First-principles data

## NiCo₃ in No. 11
DFT-r2SCAN results
nickel electric field gradient (Vzz): -0.65 ×10²¹ V/m²
Ni quadrupolar asymmetry parameter ηQ: 0.03
unsigned quadrupole coupling constant (QCC) of Ni: 2.56 MHz
highest ν_NQR(Ni): 1.28 MHz

## C₂H₈I₃NSn in No. 33
r²SCAN+rVV10 results
nitrogen electric field gradient (Vzz): -1.13 ×10²¹ V/m²
N quadrupolar asymmetry parameter ηQ: 0.96
unsigned quadrupole coupling constant (QCC) of N: 0.557 MHz
highest ν_NQR(N): 0.551 MHz
tin electric field gradient (Vzz): -3.16 ×10²¹ V/m²
Sn quadrupolar asymmetry parameter ηQ: 0.06

## Rb2AsI5 in I4mm
r²SCAN+rVV10 results
rubidium electric field gradient (Vzz): -0.60 ×10²¹ V/m²
Rb quadrupolar asymmetry parameter ηQ: 0.70
unsigned quadrupole coupling constant (QCC) of Rb: 1.94 MHz
highest ν_NQR(Rb): 1.04 MHz
arsenic electric field gradient (Vzz): -5.24 ×10²¹ V/m²
As quadrupolar asymmetry parameter ηQ: 0.00

## SnNi₂Nb₂ in No. 136
DFT-r2SCAN results
nickel electric field gradient (Vzz): -2.52 ×10²¹ V/m²
Ni quadrupolar asymmetry parameter ηQ: 0.93
unsigned quadrupole coupling constant (QCC) of Ni: 9.87 MHz
highest ν_NQR(Ni): 5.60 MHz
tin electric field gradient (Vzz): 11.7 ×10²¹ V/m²
Sn quadrupolar asymmetry parameter ηQ: 0.00

## SnNi₂As in No. 59
DFT-r2SCAN results
arsenic electric field gradient (Vzz): 2.95 ×10²¹ V/m²
As quadrupolar asymmetry parameter ηQ: 0.81
unsigned quadrupole coupling constant (QCC) of As: 22.2 MHz
highest ν_NQR(As): 12.3 MHz

## Bi₂Mg₄RbSb in No. 123
r²SCAN+rVV10 results
antimony electric field gradient (Vzz): 0.107 ×10²¹ V/m²
Sb quadrupolar asymmetry parameter ηQ: 0.00
unsigned quadrupole coupling constant (QCC) of Sb: 1.40 MHz
highest ν_NQR(Sb): 0.420 MHz

## Co₃O₂F₄ in No. 14
r²SCAN+U results
oxygen electric field gradient (Vzz): -4.95 ×10²¹ V/m²
O quadrupolar asymmetry parameter ηQ: 0.42
unsigned quadrupole coupling constant (QCC) of O: 3.06 MHz
highest ν_NQR(O): 0.890 MHz

## Sc2ZrPd4Ge4 in Immm
DFT-r2SCAN results
scandium electric field gradient (Vzz): 0.62 ×10²¹ V/m²
Sc quadrupolar asymmetry parameter ηQ: 0.54
unsigned quadrupole coupling constant (QCC) of Sc: 3.31 MHz
highest ν_NQR(Sc): 0.689 MHz
zirconium electric field gradient (Vzz): 1.82 ×10²¹ V/m²
Zr quadrupolar asymmetry parameter ηQ: 0.79